a-In-Ga-O (cation ratio In:Ga = 2:1), O atom (bonded to 2 In and 2 Ga; 3.29 Å from the defect) at an O vacancy (charge 0; the missing O was bonded to 3 In; nearest metals In at 1.7 Å, In at 2.0 Å, In at 2.2 Å, In at 3.2 Å and In at 3.3 Å) by HSE06 on r²SCAN geometries (remark: such values missed their lab check; a learned potential made the glass; the sign means little, as η is near 1) → ¹⁷O quadrupolar coupling constant C_Q 4.18 MHz
clean In0.5Ga0.5As(110) slab, surface In atom (bonded to 3 As, and to Cl of the adsorbate; 0.5 Å below the adsorbate-free surface's top heavy atom) beside intact adsorbed MoO2Cl2, coverage 0.69 per nm² by r²SCAN+rVV10 (remark: the alloy is an ordered stand-in) → In-As bond length (min) 2.60 angstrom, largest bonded In–As distance 2.63 angstrom, substrate–adsorbate bond distance d(In–Cl) 2.77 angstrom
the reactant complex of the gas-phase protolysis ZrCl4 + CH3CH(CH3)OH → Zr(CH3CH(CH3)O)Cl3 + HCl, singlet by r²SCAN-D4//ωB97X-D3(BJ) (remark: not checked against measurements) → relative enthalpy ΔH at 298 K (isolated reactants taken as zero) -82.9 kJ mol⁻¹
tetragonal strontium titanate, Ti-site Ru (RuTi), charge +2, spin 1, about C1 symmetry, nucleus: Ti with 6 O at 1.88 to 2.01 Å, 3.93 Å from the atom with the most spin by DD-PBE0 on HSE06 geometries (remark: some of the distortion may be the host's own) → integrated spin magnetization in the atom's Voronoi volume 0.001 electrons
molybdenum disilicide, [1-11]-oriented step edge on the (110) face, C11b structure, unreconstructed, one layer high by LDA on rescaled PBEsol geometries (remark: the same calculation in r2SCAN+rVV10 missed its lab check) → E_step per unit length (extrapolated to L → ∞ from terrace widths L = 5.9–13.7 Å) 124.0 meV/Å
a-In-Zn-O (cation ratio In:Zn = 5:1), O atom (bonded to 2 In and 2 Zn; 3.18 Å from the defect) at interstitial H (charge -1; as H on metal; nearest metals In at 1.9 Å, In at 2.0 Å, In at 2.9 Å, In at 3.1 Å and In at 3.3 Å) by LAK on r²SCAN geometries (remark: such values missed their lab check; a learned potential made the glass; usually not the lowest form at this charge; includes a lasting rearrangement of the glass) → ¹⁷O quadrupolar coupling constant C_Q 3.47 MHz
β-Si3N4(0001) with surface densities of 6.0 nm⁻² for NH2 and 6.0 nm⁻² for NH, band of the rock of CH3 bonded to N (the lower in wavenumber of 2 such; one mode per cell) at the reacting site after the step N-Hf(NH2)(NEtMe)2* + NH3 → N-Hf(NH2)2(NEtMe)* + HNEtMe (earlier: Hf(NEtMe)4 binds at N-H and loses NEtMe as HNEtMe, then NH3 replaces the grafted group's NEtMe with NH2, releasing HNEtMe), 1.5 nm² cell by r²SCAN+rVV10 (remark: not checked against measurements; the product may have lower forms) → IR band intensity per simulation cell (electric field along the surface normal) 0.1 km/mol
unsupported 12-cation-layer (011) slab cleaved from ferroelectric o-Hf0.5Zr0.5O2 (Pca21), polar axis c, Hf and Zr in alternate planes, bare by r²SCAN+rVV10 (remark: not checked against measurements) → relative energy of the parent bulk polymorph, referenced to bulk monoclinic P21/c 38.7 meV per cation
gaseous InMe2(OiPr), name: isopropoxodimethylindium by binary-encounter-Bethe (BEB) theory on Hartree-Fock orbitals with an ωB97M-V threshold (remark: not checked against measurements) → Maxwellian EII rate coefficient at kT_e = 2 eV 5.4e-16 m³/s, Maxwellian EII rate coefficient at kT_e = 3 eV 4e-15 m³/s, Maxwellian EII rate coefficient at kT_e = 5 eV 2.6e-14 m³/s
monoclinic HfO2 (P21/c), Ta on Hf's site next to Y on Hf's site, charge +1, spin 1/2, about C1 symmetry, nucleus: O with 3 Hf at 2.06 to 2.17 Å, 2.6 Å from the atom with the most spin by DFT-HSE06 → p-orbital spin population in the atom's PAW sphere 0.089 electrons
α-quartz silica, pair made of O-site N and the Li interstitial (N_O–Li_i), in its lowest form at each charge by DFT-HSE06 (remark: not checked against measurements) → (1+/0) donor level above the valence band 2.30 eV, pressure dependence of the (+1/0) level above E_V, d(E_T − E_V)/dP 29 meV/GPa, d(E_C − E_T)/dp, +1/0 level 76 meV/GPa
a-In–Ga–Zn–O with cation ratio In:Ga:Zn = 1:2:1, O atom (bonded to 1 Ga and 2 Zn; 2.68 Å from the defect) at an O vacancy (charge 0; the missing O was bonded to 1 In and 2 Ga; nearest metals Ga at 1.6 Å, Ga at 1.6 Å, In at 2.9 Å, Ga at 3.1 Å and Zn at 3.1 Å) by DFT-r2SCAN (remark: such values missed their lab check; a learned potential made the glass) → ¹⁷O quadrupolar coupling constant C_Q 5.56 MHz, asymmetry η_Q of the quadrupole coupling tensor 0.23
zinc-blende gallium phosphide, pair made of P-site N and P-site Te (NP–TeP), charge +1, Cs symmetry, local vibrational mode: the 2nd highest of 3 by DFT-r2SCAN → vibrational frequency in the harmonic approximation 474 cm⁻¹, harmonic vibrational frequency (64-site supercell, single k-point) 489 cm⁻¹, harmonic vibrational frequency with the defect's ¹⁴N replaced by ¹⁵N 460 cm⁻¹
luzonite Ga3AlAs4 (P-43m), I on As's site, an ordered alloy by DFT-r2SCAN → Bader charge of the I atom in charge state +2 -0.53 e, Bader charge of the I atom in charge state 0 -0.58 e
dissociation of adsorbed Si3H8 into adsorbed SiH3SiHSiH3 and H on the I-covered, Si-terminated NbSi2(10-12) surface (5.2 I nm⁻²), 1.53 nm² cell by harmonic transition-state theory on optB88-vdW//rev-vdW-DF2 (remark: the same calculation in rev-vdW-DF2 missed its lab check on clean surfaces' barriers; the layer rearranges into a higher form than its reference, and a lower one may exist; any barrier to entering the layer is left out) → log10(reaction probability per collision from the gas) at 300 °C, site blocking by the layer ignored -3.8
reaction Rh(C2H4)2(Cp)* + O* → Rh(C2H4)2* + cyclo[CH(O)CHCHCHCH]* on Rh(111) precovered with 10.2 O per nm², 1.57 nm² cell by RPBE//rev-vdW-DF2 (remark: includes a transfer of charge that depends on the cell, and is probably overstated; only an estimate, as no saddle converged) → ΔE‡ from the separately adsorbed reactants 1.66 eV